Simulation summary

## Si₂Ge≡Ge• centre near the SiO2/relaxed Si0.5Ge0.5(001) interface, 0.9 Å into the Si0.5Ge0.5 from interface 1
HISS results
remark: one site in one model; one charge is only metastable; the same calculation in HSE06 failed its lab check on Si and SiC
(+1/0) charge transition level above the VBM of Si0.5Ge0.5: -0.32 eV

## H_i near the interface of Si0.5Ge0.5 pseudomorphically grown on Si(001), 8.1 Å into the Si0.5Ge0.5 from interface 1, bonded to 1 Ge + 1 Si at charge +1, bonded to 1 Si at charge -1
DFT-HSE06 results
remark: one site in one model; this method missed its lab check
(+1/-1) charge transition level above the VBM of Si0.5Ge0.5: 0.26 eV
EC − Et (+1/-1, Si0.5Ge0.5): 0.48 eV
energy of the +1/-1 charge transition level above the valence-band maximum of silicon: 0.77 eV
depth of the (+1/-1) transition level below the Si conduction band edge: 0.36 eV

## H interstitial near the interface between HfO2/SiO2 and Si0.5Ge0.5(001) strained to Si, 6.7 Å into the Si0.5Ge0.5 from interface 1, the upper (001) face of Si0.5Ge0.5 against SiO2, bonded to 1 Ge + 1 Si at charge +1, bonded to 1 Si at charge -1
DFT-HSE06 results
remark: one site in one model; a metastable level; includes a wider rearrangement of the stack; its depth differs with its charge; this method missed its lab check
(+1/0) charge transition level above the VBM of Si0.5Ge0.5: 0.56 eV
EC − Et (+1/0, Si0.5Ge0.5): 0.17 eV
trap energy ET − EV for the +1/0 transition, with respect to the a-SiO2 valence band: 5.07 eV
CTL (+1/0) depth below the a-SiO2 CBM: 2.40 eV
trap energy ET − EV for the +1/0 transition, with respect to the a-HfO2 valence band: 4.29 eV
CTL (+1/0) depth below the a-HfO2 CBM: 1.26 eV